Computed values

r²SCAN+rVV10 predicts that amorphous Ge–Sb–Te (35 at.% Ge, 32 at.% Sb and 33 at.% Te) (remark: a learned potential made the glass; this method failed its lab check; its conductivities tend to be low) has an AF thermal conductivity at 100 K of 0.154 W/m-K, an AF thermal conductivity at 150 K of 0.160 W/m-K, an AF thermal conductivity at 200 K of 0.163 W/m-K, an AF thermal conductivity at 250 K of 0.164 W/m-K, an AF thermal conductivity at 400 K of 0.166 W/m-K and an AF thermal conductivity at 500 K of 0.166 W/m-K.
r²SCAN+rVV10 gives amorphous titanium tellurium oxide (Te/(Ti+Te) = 0.15) (remark: a learned potential made the glass; this method failed its lab check; its conductivities tend to be low) an AF thermal conductivity at 600 K of 1.22 W/m-K.
r²SCAN+rVV10 gives amorphous Si0.667N0.333:H (0.2 at.% H, ρ = 2.9 g/cm³) (remark: a learned potential made the glass; this method failed its lab check; its conductivities tend to be low) an AF thermal conductivity at 600 K of 1.10 W/m-K.
r²SCAN+rVV10 gives amorphous SiZrAlOx (Si:Zr:Al = 83:9:8) (remark: a learned potential made the glass; the cells have voids; this method failed its lab check; its conductivities tend to be low) an AF thermal conductivity at 100 K of 0.403 W/m-K, an AF thermal conductivity at 150 K of 0.553 W/m-K, an AF thermal conductivity at 200 K of 0.658 W/m-K, an AF thermal conductivity at 250 K of 0.735 W/m-K, an AF thermal conductivity at 400 K of 0.874 W/m-K and an AF thermal conductivity at 500 K of 0.925 W/m-K.